crystal, system, functional, remark, result
"polar orthorhombic (Pca21) HfO2 with Gd on 6.25% of the cation sites, Ce on 3.12% of the cation sites and compensating vacancies on 1.56% of the O sites", "stress-free, one quasi-random Hf29Gd2CeO63 cell, single domain, axis 1 the long one and 3 along the polarization as counted from fluorite", PBEsol, not checked against measurements, elastic constant C11 361 GPa; elastic constant C22 374 GPa; elastic constant C33 372 GPa; elastic constant C23 127 GPa; elastic constant C13 120 GPa; elastic constant C12 146 GPa
polar orthorhombic (Pca21) Hf0.5Zr0.5O2 with Ce on 12.5% of the cation sites, "stress-free, one quasi-random Hf14Zr14Ce4O64 cell, single domain, axis 1 the long one and 3 along the polarization as counted from fluorite", r2SCAN+rVV10, not checked against measurements, elastic constant C11 363 GPa; elastic constant C22 387 GPa; elastic constant C33 377 GPa; elastic constant C23 136 GPa; elastic constant C13 120 GPa; elastic constant C12 148 GPa
wurtzite AlN with Sc on 41.7% of the cation sites, "(0001) film at -3% biaxial strain, one quasi-random Al28Sc20N48 cell, single domain", r2SCAN, not checked against measurements, elastic constant C11 319 GPa; elastic constant C12 162 GPa; elastic constant C13 139 GPa; elastic constant C33 265 GPa; elastic constant C44 75 GPa
polar orthorhombic (Pca21) ZrO2 with Sc on 12.5% of the cation sites and Nb on 12.5% of the cation sites, "stress-free, one quasi-random Zr24Sc4Nb4O64 cell, single domain, axis 1 the long one and 3 along the polarization as counted from fluorite", HSE06, not checked against measurements, elastic constant C11 289 GPa; elastic constant C22 381 GPa; elastic constant C33 379 GPa; elastic constant C23 118 GPa; elastic constant C13 71 GPa; elastic constant C12 103 GPa
cation-codoped polar orthorhombic ZrO2 containing Ca (3.12% of cation sites) and Mo (3.12% of cation sites), "unstressed, one Zr30CaMoO64 special quasi-random structure, single-domain, long axis labelled 1, positive 3 along the polarization relative to the fluorite parent phase", r2SCAN, not checked against measurements, elastic constant C11 282 GPa; elastic constant C22 358 GPa; elastic constant C33 355 GPa; elastic constant C23 111 GPa; elastic constant C13 74 GPa; elastic constant C12 101 GPa
polar orthorhombic (Pca21) HfO2 with Si on 6.25% of the cation sites, "coherently strained (001) film, +1% biaxial, disorder represented by one Hf30Si2O64 quasirandom cell, single ferroelectric domain, 1-axis long, 3-axis parallel to the fluorite-referenced polarization", r2SCAN+rVV10, not checked against measurements; the polar phase is strongly distorted, elastic constant C11 246 GPa; elastic constant C22 387 GPa; elastic constant C33 385 GPa; elastic constant C23 140 GPa; elastic constant C13 79 GPa; elastic constant C12 101 GPa
"wurtzite-phase AlN in which 12.5% of the cations are replaced by magnesium and 12.5% by zirconium, with every second basal cation layer left undoped", "monodomain state, Al36Mg6Zr6N48 cell at its equilibrium lattice parameters", LDA, not checked against measurements, elastic constant C11 319 GPa; elastic constant C12 139 GPa; elastic constant C13 122 GPa; elastic constant C33 273 GPa; elastic constant C44 91 GPa
polar orthorhombic (Pca21) HfO2 with Ti on 3.12% of the cation sites, "unstressed, one Hf31TiO64 special quasi-random structure, single-domain, long axis labelled 1, positive 3 along the polarization relative to the fluorite parent phase", HSE06, not checked against measurements, elastic constant C11 343 GPa; elastic constant C22 413 GPa; elastic constant C33 406 GPa; elastic constant C23 124 GPa; elastic constant C13 88 GPa; elastic constant C12 125 GPa
wurtzite BeO doped with 25% Mg on the cation sites, "stress-free, Be36Mg12O48 SQS supercell, one configuration, monodomain", LDA, not checked against measurements, elastic constant C11 335 GPa; elastic constant C12 135 GPa; elastic constant C13 123 GPa; elastic constant C33 317 GPa; elastic constant C44 104 GPa
polar orthorhombic (Pca21) Hf0.5Zr0.5O2 with Se on 3.12% of the anion sites, "unstressed, one Hf16Zr16O62Se2 special quasi-random structure, single-domain, long axis labelled 1, positive 3 along the polarization relative to the fluorite parent phase", LDA, not checked against measurements, elastic constant C11 382 GPa; elastic constant C22 347 GPa; elastic constant C33 338 GPa; elastic constant C23 131 GPa; elastic constant C13 126 GPa; elastic constant C12 187 GPa
"strontium-doped Hf0.5Zr0.5O2 in the polar Pca2_1 phase, Sr on 6.25% of cation sites with compensating V_O on 3.12% of O sites", "coherently strained (001) film, 0% biaxial, disorder represented by one Hf15Zr15Sr2O62 quasirandom cell, single ferroelectric domain, 1-axis long, 3-axis parallel to the fluorite-referenced polarization", r2SCAN+rVV10, not checked against measurements, elastic constant C11 355 GPa; elastic constant C22 347 GPa; elastic constant C33 353 GPa; elastic constant C23 115 GPa; elastic constant C13 112 GPa; elastic constant C12 138 GPa
Ca-Hf co-doped wurtzite AlN with 16.7% Ca and 16.7% Hf on the cation sites, "(0001)-oriented film at -3% biaxial strain, single Al32Ca8Hf8N48 special quasirandom structure, monodomain", LDA, not checked against measurements, elastic constant C11 284 GPa; elastic constant C12 147 GPa; elastic constant C13 131 GPa; elastic constant C33 283 GPa; elastic constant C44 59 GPa
"scandium-doped Hf0.5Zr0.5O2 in the polar Pca2_1 phase, Sc on 12.5% of cation sites with compensating V_O on 3.12% of O sites", "coherently strained (111) film, +2% biaxial, disorder represented by one Hf14Zr14Sc4O62 quasirandom cell, single ferroelectric domain, 1-axis long, 3-axis parallel to the fluorite-referenced polarization", r2SCAN, not checked against measurements; the polar phase is strongly distorted, elastic constant C11 234 GPa; elastic constant C22 360 GPa; elastic constant C33 359 GPa; elastic constant C23 102 GPa; elastic constant C13 49 GPa; elastic constant C12 80 GPa
Ga-La co-doped wurtzite AlN with 16.7% Ga and 16.7% La on the cation sites, "stress-free, Al32Ga8La8N48 SQS supercell, one configuration, monodomain", r2SCAN, not checked against measurements, elastic constant C11 278 GPa; elastic constant C12 123 GPa; elastic constant C13 99 GPa; elastic constant C33 306 GPa; elastic constant C44 78 GPa
wurtzite AlN with Gd on 16.7% of the cation sites, "(0001) film at +1% biaxial strain, one quasi-random Al40Gd8N48 cell, single domain", LDA, not checked against measurements, elastic constant C11 296 GPa; elastic constant C12 130 GPa; elastic constant C13 118 GPa; elastic constant C33 272 GPa; elastic constant C44 93 GPa
wurtzite GaN doped with 33.3% Yb on the cation sites, "stress-free, Ga32Yb16N48 SQS supercell, one configuration, monodomain", LDA, not checked against measurements, elastic constant C11 257 GPa; elastic constant C12 138 GPa; elastic constant C13 126 GPa; elastic constant C33 220 GPa; elastic constant C44 67 GPa